Calculations on a cluster of 5 In atoms on the bare InP(110) surface (lowest-energy flat-lying configuration) with r2SCAN+rVV10 (remark: the flat form isn't level) yield a minimum In–In distance within the cluster of 2.86 Å, a shortest distance to a surface P atom of 2.68 Å, a Bader charge transfer from the cluster to the support (positive when the cluster loses electrons) of 1.29 e, a Hirshfeld net spin population N↑ − N↓ of the cluster of 0.5 μB and a binding energy of the cluster to the surface, relative to the free cluster in the same frozen geometry (positive if bound) of 6.52 eV.

With GGA-PBEsol, we obtain for In cluster with 2 atoms on Rh(111) (lowest-energy flat-lying configuration) a minimum In–In distance within the cluster of 3.22 Å, a shortest distance to a surface Rh atom of 2.70 Å, a Bader charge transfer from the cluster to the support (positive when the cluster loses electrons) of 0.83 e, a Hirshfeld net spin population N↑ − N↓ of the cluster of 0.0 μB and a binding energy of the cluster to the surface, relative to the free cluster in the same frozen geometry (positive if bound) of 6.00 eV.

With r2SCAN+rVV10, we obtain for a 4-atom indium cluster supported on the bare (10-10) surface of wurtzite ZnO (lowest-energy non-flat-lying structure) a minimum In–In distance within the cluster of 2.87 Å, a shortest distance to a surface O atom of 2.25 Å, a Bader charge transfer from the cluster to the support (positive when the cluster loses electrons) of 1.08 e, a Hirshfeld net spin population N↑ − N↓ of the cluster of 0.0 μB and a binding energy of the cluster to the surface, relative to the free cluster in the same frozen geometry (positive if bound) of 4.15 eV.

Calculations on a supported In_5 cluster on 1L HfS2 (1T polytype) (lowest-energy non-flat-lying structure) with r2SCAN+rVV10 yield a minimum In–In distance within the cluster of 3.03 Å, a shortest distance to a surface S atom of 2.73 Å, a Bader charge transfer from the cluster to the support (positive when the cluster loses electrons) of 2.15 e, a Hirshfeld net spin population N↑ − N↓ of the cluster of 0.0 μB and a binding energy of the cluster to the surface, relative to the free cluster in the same frozen geometry (positive if bound) of 3.98 eV.

With r2SCAN+rVV10, we obtain for a 5-atom In cluster on monolayer MoSe2 (lowest flat-lying form) (remark: the program warned about an electronic state) a minimum In–In distance within the cluster of 2.94 Å, a shortest distance to a surface Se atom of 2.90 Å, a Bader charge transfer from the cluster to the support (positive when the cluster loses electrons) of 0.90 e, a Hirshfeld net spin population N↑ − N↓ of the cluster of 0.3 μB and a binding energy of the cluster to the surface, relative to the free cluster in the same frozen geometry (positive if bound) of 2.28 eV.